Simulation summary

Q: What does r2SCAN+SOC give for the (110) surface of V$_{2}$Pt$_{3}$ in I4/mmm (3.8 Å thick)?
A: The work function Φ is 4.89 eV.

Task: estimate the DFT (LDA) result for the (11$\bar{2}$0) surface of MgHfAs$_{2}$ in R$\bar{3}$m (7.6 Å thick).
Answer: ionization potential (IP) 4.71 eV

Q: What does DFT-PBEsol give for neutral V$_{W}$ (4-fold site) in potassium neodymium double tungstate in C2/m (supercell size: 24 atoms)?
A: The average outward displacement of the defect's nearest neighbors is -0.611 angstrom and the maximum displacement of a host atom from its unrelaxed position is 1.311 angstrom.

Task: estimate the DFT-r2SCAN result for neutral Ag$_{In}$ in AuAg$_{6}$In$_{2}$ in C2/m (36-atom cell, chemical potentials of the pure elements).
Answer: energy of formation 0.25 eV